Calculated properties

β-Si3N4 (0001) facet functionalized with OH at 6.0/nm² and NH at 6.0/nm², C atom (in C16H40N4Ta, which has no bond to the surface; bonded to 3 H and C; one of 9 alike) of reacted Ta(NtBu)(NEt2)3 (turned into C16H40N4Ta (with H from the slab, with no bond to the surface)), surface coverage 0.67 nm⁻² by PBEsol ΔSCF on r²SCAN+rVV10 geometries (remark: its lab check passed, but had no case like this; the surface is metastable, as it has a lower form; other products may be lower) → C 1s binding energy (referenced to the vacuum level of the adsorbate-free surface, calibrated to one measured line) 290.81 eV
N on C's site near the interface of nitrided SiO2 on the polar faces of 4H-SiC, 3.8 Å inside 4H-SiC at interface 1 with nitrided SiO2 (Si face, (0001)) by r²SCAN (remark: one site in one model; one charge is only metastable; the same calculation in HSE06 missed its lab check) → ε(+1/0) − E_VBM, 4H-SiC 2.91 eV, ε(+1/-1) − E_VBM, 4H-SiC 2.79 eV, ε(0/-1) − E_VBM, 4H-SiC 2.67 eV
H-passivated Si(100)-2×1 surface made up of H–Si–Si–H dimers, band of the bend of CH bonded to two C (the 5th highest in wavenumber of 7 such; 2 modes per cell) at the reacting site after the step Si-H* + CoCp2 → Si-C5H5* + CoH(C5H5), in-plane cell area of 1.2 nm² by r²SCAN+rVV10 (remark: the product may have lower forms) → intensity-weighted band centre (harmonic) 931 cm⁻¹
HCOOH* → CHOH* + O* on Cp-precovered Ru(0001) (1.3 Cp/nm²), in-plane cell area 1.59 nm² by rev-vdW-DF2 (remark: this method missed its lab check on clean surfaces' barriers; any barrier to entering the layer is left out) → Ea,app (from the gas-phase reactant) -0.04 eV